- InAs, thin film exposing the (110) face, approx. thickness 9 Å, Sb instead of the outermost As: HSE06@PBE calculated smallest direct gap 1.139 eV
- B3 TiC: SevenNet-l3i5 (machine-learned potential) formation enthalpy -0.16 eV atom⁻¹; vs measured: TiC (NaCl type, Fm-3m): formation enthalpy -184.1 kJ/mol (298 K)
- MgZn3O4 [P3m1], O(i)^{0} center, supercell of 32 atoms: DFT-PBEsol largest host-atom relaxation distance 0.770 Å
- Mg2Zn(10-10) [P-62m], 13.9 Å thick film: WC D(E) averaged from about 0.2 eV below to about 0.2 eV above EF 0.379 states/eV per atom
- 2H-WSSe: DFT (LDA) (remark: doubtful: it includes the strain energy of another functional's geometry) formation enthalpy -0.80 eV atom⁻¹
- BiSb3Te6 [Cm], sheet, 2 layers: PBE+D3(BJ) conduction band minimum below the vacuum level 4.33 eV
- Ga5PAs4(11-20) [R3m], 4.0 Å thick film: PET-OMAD-S+D3(BJ) (machine-learned potential) surface energy 0.84 J m-2
- Ruddlesden-Popper Ba2SnO4 [I4/mmm]: HSE06@PBE calculated smallest direct gap 4.675 eV